Computed values

rhombohedral SrMgZn₂ (space group R3̄m)
functional: PBEsol
remark: without LO-TO splitting
highest zone-center phonon: 281 cm-1

tetragonal ordered Sc₀.₇₅Al₀.₂₅N (space group I4/mmm), +1% biaxial strain parallel to (001), zero out-of-plane strain
functional: PBEsol
energy relative to the unstrained cell: 3.043 meV/atom
mean in-plane stress, positive in tension: 4.863 GPa

trigonal ordered InAs₀.₂₅Sb₀.₇₅ (space group P3m1)
functional: PBEsol
density of states within about 0.2 eV of the Fermi level: 0.044 states/eV per atom

rhombohedral BaPd₂Au (space group R3̄m)
functional: rev-vdW-DF2
remark: doubtful: it includes the strain energy of another functional's geometry
formation energy: -0.49 eV/atom

monoclinic Pb₂Sb₂O₇ (lead pyroantimonate) (space group C2/m), cell parameters taken from Ca₂Sb₂O₇
functional: PBEsol
remark: without LO-TO splitting
highest zone-center phonon: 861 cm-1

LaNiZnAl (space group R3m)
functional: r2SCAN
resistivity at 300 K: 64.9 μΩ cm

ReB2 (space group R-3m)
functional: HSE06
lowest optical phonon at the zone centre (negative if imaginary): 87.72 cm⁻¹

orthorhombic Sr₂CdO₃ (space group Imm2), (001) plane strained biaxially by +1.6%
functional: DSH
calculated smallest direct gap: 4.197 eV

LaAgAlSi2 (space group I4mm)
functional: LDA (VWN)
density of states within about 0.2 eV of the Fermi level: 0.265 states/eV per atom

orthorhombic Mg₅TiGa₂ (space group C222)
functional: MACE-MPA-0 (machine-learned potential)
formation energy: -0.04 eV/atom

tetragonal AgZn₂GaSe₄ (space group I4̄2m), uniaxially strained by -1.2% along [110]
functional: r2SCAN
lowest optical phonon at the zone centre (negative if imaginary): 45.62 cm⁻¹

rhombohedral NiZrF₆ (space group R3̄m), cell parameters taken from PdZrF₆
functional: PBEsol
lowest optical phonon at the zone centre (negative if imaginary): 96.33 cm⁻¹